First-principles data

single gas-phase pair of neutral Mg and Ar atoms, lowest-energy state found, zero impact parameter, as a function of c.m. collision energy / scalar-relativistic CCSD(T) (remark: not checked against measurements) / apsis of the collision at 1 eV 2.309 angstrom / apsis of the collision at 3 eV 1.884 angstrom / apsis of the collision at 10 eV 1.527 angstrom / apsis of the collision at 30 eV 1.233 angstrom / apsis of the collision at 100 eV 0.884 angstrom / apsis of the collision at 300 eV 0.620 angstrom
Sn-alloyed CaTiO<sub>3</sub> perovskite with 2 Sn on the Ti sublattice per 8 formula units, one SQS realization, zero-stress geometry, s.g. P21, a ≤ b ≤ c in pseudocubic notation / PBEsol (remark: the same calculation in r2SCAN+rVV10 missed its lab check) / soft-mode frequency (E ∥ a) 44 cm^-1 / frequency of the b-polarised soft phonon 29 cm^-1 / soft-mode frequency along the c axis 95 cm^-1 / fraction of the a-axis ionic permittivity due to the soft mode 0.15 / soft-mode fraction of the ionic dielectric tensor component ε<sub>ion</sub>,bb 0.98 / soft-mode fraction of the ionic dielectric constant along c 0.46